PBEsol run on ZnScS2 in R-3m, rhombohedral finished: product of resistivity and electron mean free path, averaged over directions = 17.66 10⁻¹⁶ Ω m², (ρλ)_ab = 19.87 10⁻¹⁶ Ω m², (ρλ)_c = 14.44 10⁻¹⁶ Ω m², Poisson's ratio (Voigt–Reuss–Hill average) = 0.262, longitudinal wave speed c_L in a polycrystal = 5.857 km s⁻¹, v_t (polycrystal) = 3.327 km s⁻¹
PBEsol run on BaCu2Si in R-3m, rhombohedral finished: product of resistivity and electron mean free path, averaged over directions = 14.92 10⁻¹⁶ Ω m², (ρλ)_ab = 12.46 10⁻¹⁶ Ω m², (ρλ)_c = 24.63 10⁻¹⁶ Ω m², Poisson's ratio (Voigt–Reuss–Hill average) = 0.297, longitudinal wave speed c_L in a polycrystal = 4.218 km s⁻¹, v_t (polycrystal) = 2.265 km s⁻¹
PBEsol run on VPd2Au in P4/mmm, tetragonal finished: product of resistivity and electron mean free path, averaged over directions = 7.031 10⁻¹⁶ Ω m², (ρλ)_ab = 6.061 10⁻¹⁶ Ω m², (ρλ)_c = 10.34 10⁻¹⁶ Ω m², Poisson's ratio (Voigt–Reuss–Hill average) = 0.353, longitudinal wave speed c_L in a polycrystal = 4.684 km s⁻¹, v_t (polycrystal) = 2.229 km s⁻¹
PBEsol run on CaLaPd in I4mm, tetragonal finished: product of resistivity and electron mean free path, averaged over directions = 15.22 10⁻¹⁶ Ω m², (ρλ)_ab = 14.42 10⁻¹⁶ Ω m², (ρλ)_c = 17.12 10⁻¹⁶ Ω m², Poisson's ratio (Voigt–Reuss–Hill average) = 0.299, longitudinal wave speed c_L in a polycrystal = 3.173 km s⁻¹, v_t (polycrystal) = 1.698 km s⁻¹